[HSE06 with spin–orbit coupling] Ba3SrCa2Te6 (C2/m): 900 K conductivity-to-relaxation-time ratio (undoped) = 4.4e-05 ×10¹⁸ per Ω m s
[DFT (r2SCAN)] K2ZnCr4O14·2H2O (P-1, no. 2): clamped-ion dielectric permittivity ε(∞) = 3.00, phonon contribution to the static permittivity = 3.54, RI = 1.73, birefringence δ = 0.166, below-gap reflectance = 0.072, electronic contribution to the polarizability = 34.6 Å³ per formula unit
[DFT-PBEsol] Cu3FeS4 (I-42m): minority-spin electron-phonon coupling constant λ = 0.19, electron–phonon transport coupling constant λ_tr for minority-spin carriers = 0.20
[r²SCAN and r²SCAN+rVV10] Au2GeSe4Sr (I222, no. 23): max. EO coefficient r_ij = 5.42 pm/V, maximum n³r = 98.3 pm/V, max. EO figure of merit n³r/ε_r (ε_r parallel to the field) = 6.06 pm/V
[r²SCAN+U+rVV10] Cl3CsTi (C2/m, no. 12): averaged Cs self-IFC = 23 N/m, averaged Ti self-IFC = 141 N/m, averaged Cl self-IFC = 65 N/m
[r²SCAN+U] SmTiO3 (Pnma), at 600 K: a-axis κ_ph within one 100 nm crystallite = 2.6 W/mK, lattice thermal conductivity along the b axis within a single 100 nm grain = 2.9 W/mK, intragranular κ_lat along the c axis (grain size 100 nm) = 2.6 W/mK
[r²SCAN+rVV10 and r²SCAN] LiClO4·3H2O (P6_3mc, no. 186) (remark: signs depend on the cell's orientation): piezoelectric coefficient d15 = -0.1 pC/N, piezoelectric coefficient d31 = 0.4 pC/N, piezoelectric coefficient d33 = 3.6 pC/N
[r²SCAN with spin–orbit coupling] alpha-B3O6Sm, negative charge carriers (e⁻): absolute Seebeck coefficient S(T = 600 K) at doping level N = 1e+18 cm⁻³ = -768 uV/K, absolute Seebeck coefficient S(T = 600 K) at doping level N = 1e+19 cm⁻³ = -570 uV/K, absolute Seebeck coefficient S(T = 600 K) at doping level N = 1e+20 cm⁻³ = -372 uV/K, absolute Seebeck coefficient S(T = 600 K) at doping level N = 1e+21 cm⁻³ = -174 uV/K
[DFT (r2SCAN)] B2Ba4N4O (Cmce, no. 64): clamped-ion dielectric permittivity ε(∞) = 4.24, phonon contribution to the static permittivity = 13.2, RI = 2.06, birefringence δ = 0.050, below-gap reflectance = 0.120, electronic contribution to the polarizability = 26.2 Å³ per formula unit
[DFT (r2SCAN)] olivine-type Al2MgS4, absolute temperature 300 K: cubic anharmonicity of the forces at classical thermal amplitudes as a percentage of the harmonic term = 16, percentage contribution of four-phonon processes to the scattering of heat-carrying phonons = 5, off-diagonal contribution to lattice thermal conductivity in percent = 8
[r²SCAN+U] BCrO3 (R-3c, no. 167) (remark: without LO-TO splitting): highest-frequency Γ mode without LO–TO splitting = 1263 cm-1
[DFT (r2SCAN)] CaIr2Si2 (I4/mmm, no. 139): electron-phonon coupling parameter λ_ep = 0.21, Σλ_ν/λ for the three lowest phonon branches (ν = 1–3) = 27 %, critical temperature for superconductivity = 0.00 K, superconducting critical temperature T_c (anisotropic calculation) = 0.00 K, phonon-enhanced Sommerfeld coefficient = 3.6 mJ/(K² mol of formula units), D(E_F) including both spins = 0.25 per eV per atom